monoclinic BaSr5S3I6 (space group Cm); HSE06+D3; reciprocal of the direction-averaged inverse hole effective mass 0.766 mₑ; alloy formation enthalpy from the R-3m parent compounds Sr2SI2 and Ba2SI2 3.956 meV/atom
monoclinic Cr2Ag2SbS6 (space group C2/m); DFT (LDA) (remark: doubtful: the gap is so narrow that the bands may be inverted); reciprocal of the direction-averaged inverse hole effective mass 0.745 mₑ
rhombohedral Cs3Rb2CuBi2 (space group R-3m); DFT-PBEsol; reciprocal of the direction-averaged inverse hole effective mass 0.958 mₑ; G_Hill 6.04 GPa; VRH-averaged elastic modulus E 15.77 GPa; single-crystal elastic constant C11 26.22 GPa; single-crystal elastic constant C12 10.13 GPa; single-crystal elastic constant C13 3.46 GPa
CuC4NH3I (space group P-1); mBEEF (remark: doubtful); reciprocal of the direction-averaged inverse hole effective mass 2.457 mₑ